Simulation summary

wurtzite gallium(III) nitride, vacancy-Fe pair (V_{Ga}–Fe_{Ga}), charge -3, spin 5/2, about C1 symmetry, nucleus: Ga with 4 N at 1.86 to 1.98 Å, 3.13 Å from the atom with the most spin / r²SCAN on HSE06 geometries / CQ(⁶⁹Ga) -24.9 MHz / net spin within the atom's Voronoi cell 0.023 electrons
β-gallia (C2/m), Ga vacancy, charge +1, spin 1, on the Ga site with 4 O at a mean 1.84 Å, about C1 symmetry, nucleus: Ga with 6 O at 1.91 to 2.08 Å, 1.99 Å from the atom with the most spin / DD-PBE0 on HSE06 geometries (remark: a lower, rearranged state exists; the state is in doubt) / CQ(⁶⁹Ga) 11.9 MHz / net spin within the atom's Voronoi cell -0.006 electrons